Calculated properties

Br6LaNp in P-6 by r²SCAN+U => Np-projected spin moment magnitude from a calculation with spin-orbit coupling 3.72 Bohr magnetons, net μ_spin (SOC) 3.88 μB per formula unit
MgHfO3 in Cmcm by r2SCAN => electron DOS effective mass 0.41 mₑ, effective conduction band density of states (300 K) 6.7e+18 cm^-3, energy separation between the two lowest conduction bands 0.63 eV, hole effective mass 1.3 mₑ, m*_DOS,h 1.1 mₑ, NV (300 K) 3e+19 cm^-3
Hf2N6NbZr3 in C2/m by r2SCAN => formation energy from the elements -1.80 eV per atom
B4Ca5Ni15 in P6_3/mmc by r2SCAN => ratio of absorption cross-section to particle volume for a small sphere suspended in water at wavelengths of 400 to 700 nm 20 μm²/μm³, ratio of absorption cross-section to particle volume for a small sphere suspended in water at wavelengths of 700 to 1350 nm 5.0 μm²/μm³